Computed values

PBE+D3 gives the (010) surface of GeSiO4 (space group Pc) (5.1 Å film) an ionization energy of 8.3 eV.
DFT-PBE gives ordered MnGa₀.₅Al₀.₅ (space group Pmmm, no. 47) a lattice parameter a of 2.728 Å, a unit cell dimension b of 3.589 Å, a length of lattice vector c of 5.438 Å, a density of 6.443 g/cm^3, a mean NN distance of 2.631 Å and a closest atom–atom distance of 2.630 Å.
RPBE gives a (010)-oriented ordered NiGe₀.₅Si₀.₅ surface (space group Pmc2₁, no. 26) (17.2 Å film) an electronic density of states near the Fermi level (within about 0.2 eV) of 0.442 states/eV per atom.
DFT-PBE gives a sheet of W3Te2S4 a max. Γ phonon freq. (computed cell) of 393.7 cm-1.